Simulation summary

FeS (P4/nmm), 2D form, 3 layers; DFT (LDA) (remark: doubtful); density of states N(E) averaged over approximately EF ± 0.2 eV 0.529 states/eV per atom